First-principles data

intermetallic Mg7In in P-6m2, hexagonal by LAK → volume per atom 22.5 Å3/atom
TaTe2 in Pa-3 by HSE06+D3(BJ) → enthalpy of formation 0.01 eV atom⁻¹
intermetallic FeRuZn6 in Cmcm, orthorhombic by HSE06 → net spin moment 0.00 μ_B/atom
La3TiAl2O9 (lanthanum titanium aluminum oxide) in P-3m1, trigonal by EV93 → near-Fermi-level density of states (DOS, window half-width ≈ 0.4 eV) 0.349 states/eV per atom, spin polarisation in the vicinity of the Fermi level 60.90 %, highest spin magnetic moment among all atomic sites 0.662 μB
Co3CuAl3 in R3m by r2SCAN → volume per atom 12.7 Å3/atom
HfSn3O8 (hafnium tin oxide) in Cmmm, orthorhombic, -2.25% biaxial strain in the (100) plane, other dimensions held by PBEsol → lowest Γ-point phonon frequency excluding acoustic modes (imaginary reported as negative) 51.69 cm^-1, mean clamped-ion dielectric constant 4.345, n_avg (long-wavelength limit, mean over directions) 2.085
La2Cr2CSi2 in I4/mmm, at 2 GPa by HSE06 → near-Fermi-level density of states (DOS, window half-width ≈ 0.2 eV) 0.355 states/eV per atom
LaScOSe2 in P4/nmm, tetragonal by revPBE0 → theoretical VBM–CBM gap 1.57 eV
Ga6P4SbAs in C222, orthorhombic, on the lattice of In6P4SbAs by PET-OMAD-S (machine-learned potential) → isotropic shear modulus μ (Hill approximation) 29.73 GPa, Hill-averaged Young's modulus 60.74 GPa, VRH Poisson's ratio 0.021, polycrystalline longitudinal sound velocity 4.025 km s⁻¹, S-wave velocity of the polycrystalline material 2.815 km s⁻¹, elastic Debye temperature θ_D 302.5 K
In6N3P2As in Pmm2, orthorhombic by r2SCAN → near-Fermi-level density of states (DOS, window half-width ≈ 0.4 eV) 0.168 states/eV per atom
LaSn2BiO6 in R-3, +0.5% uniaxial strain along [11-20] by r2SCAN → theoretical smallest valence-to-conduction band gap at the same k-point 1.691 eV
Ga7As4Sb3 in R3, rhombohedral by HSE06 → enthalpy of formation -0.36 eV atom⁻¹